DFT results

ullmannite-type PdSbS, (001) surface, d_slab = 12.5 Å by PET-OMat-S (machine-learned potential) → surface energy σ 0.39 J m⁻²
CdSb (Pbca), (001) surface, 8.5 Å film by r2SCAN meta-GGA (remark: doubtful: it includes the strain energy of another functional's geometry) → surface energy σ 0.34 J m⁻²
In2CS (R3m), (11-20) surface, d_slab = 9.6 Å by PET-OMat-S (machine-learned potential) → surface energy σ 0.70 J m⁻²
eta-AuSn4 (Ccce), (001) surface, d_slab = 13.3 Å by revPBE (remark: doubtful: it includes the strain energy of another functional's geometry) → surface energy σ 0.34 J m⁻²
Rh (rhodium) (Fm-3m), (311) surface, d_slab = 17.1 Å by GGA-PBEsol → surface energy σ 2.83 J m⁻²
In2Ga3P5 (Imm2), (100) surface, d_slab = 8.0 Å by PET-OMAD-S (machine-learned potential) → surface energy σ 0.76 J m⁻²
SrGe2 (P-3m1), (11-20) surface, 6.2 Å film by RPBE+D3 (remark: doubtful: it includes the strain energy of another functional's geometry) → surface energy σ 0.69 J m⁻²
m-zirconia, (001) surface, d_slab = 7.8 Å by SevenNet-l3i5+D3(BJ) (machine-learned potential) → surface energy σ 1.53 J m⁻² [measured: ZrO2 (monoclinic, P21/c): mean surface energy 3.4 J/m² (surface enthalpy, anhydrous surface, averaged over facets, calorimetry on nanoparticles)]